LDA predicts that wurtzite-type Al₀.₇₅Sc₀.₂₅N with magnesium substituted on 4.17% and zirconium on 4.17% of the cation sites (no applied stress, one quasirandom Al₃₂Sc₁₂Zr₂Mg₂N₄₈ supercell, single-domain homogeneous reversal by way of the h-BN-type structure) (remark: not checked against measurements) has a ferroelectric switching barrier of 54.6 meV per formula unit, an end-point energy difference of the switching path (final minus initial) at fixed dopant arrangement of 11.0 meV per formula unit and a half of the polarisation reversal 2P_s along the c-axis of 109.8 μC/cm².